When a surface N atom (bonded to H and 2 Si; 0.3 Å below the adsorbate-free surface's top heavy atom) beside reacted dicobalt hexacarbonyl tert-butylacetylene (split into C12H9Co2O6 (on N and Si) and H (on N)) on clean β-Si3N4(0001) surface (adsorbed at an areal density of 0.67/nm²) is calculated with r2SCAN+rVV10 (remark: the surface is metastable, as it has a lower form; other products may be lower), the bond length d(N-H) is 1.02 Å, the min. N-Si bond distance is 1.67 Å and the longest N–Si bond is 1.77 Å.
We ran r2SCAN+rVV10 on a surface N atom (bonded to 2 H and 2 Hf, and to Hf of the adsorbate; level with the adsorbate-free surface's top heavy atom) beside intact adsorbed Hf(NMe2)4 on aminated monoclinic HfO2(001), with 3.8 bridging NH2 and 3.8 bridging OH per nm² (coverage 0.95 per nm²) (remark: the surface is metastable, as it has a lower form; at best metastable, as a reacted form is lower) and found that its bond length d(N-H) is 1.02 Å, its min. N-Hf bond distance is 2.29 Å, its longest N–Hf bond is 2.32 Å and its surface–adsorbate N–Hf bond length is 2.77 Å.
We ran r2SCAN+rVV10 on an N atom (in a molecule with no bond to the surface; bonded to H, N and C; accepting an H bond from O) of intact adsorbed tBuNHNH2 on α-cristobalite SiO2(101) with 4.9 single silanols per nm² (coverage 0.61 per nm²) and found that its bond length d(N-H) is 1.02 Å, its bonded N–N distance is 1.43 Å, its bond length d(N-C) is 1.49 Å, its r(H···A) as hydrogen-bond acceptor from O–H is 1.71 Å and its vertical distance above the highest heavy atom of the adsorbate-free surface is 1.8 Å.
When an N atom (bonded to 2 H and C, and to Ir of the surface) of intact adsorbed MeNH2 on bare (111)-oriented iridium surface (adsorbed at an areal density of 0.98/nm²) is calculated with r2SCAN+rVV10, the bond length d(N-H) is 1.02 Å, the bond length d(N-C) is 1.48 Å, the r(N_ads–Ir_surf) is 2.15 Å and the vertical distance above the highest heavy atom of the adsorbate-free surface is 2.2 Å.